Simulation summary

compound  space group  case  theory  remark  result
phenacite-type germanium nitride(0001) surface  -  film 6.2 angstroms in thickness  PBE  -  calculated bandgap 1.07 eV
rhombohedral chromium tribromide  -  2D form, 3 layers thick  LDA  -  valence band maximum below the vacuum level 6.35 eV
Co2NiSi6  P-3m1  As_Si defect (next to 4 Co), As doping level: 4.17%  PBEsol  doubtful  electronic DOS in a window of about ±0.4 eV centered on the Fermi energy 0.215 states/eV per atom
ordered Si0.5Ge0.5  I212121  Bi_Si defect (site 2 of 2), 1/16 substitution  r2SCAN  -  energy of substitution 1.69 eV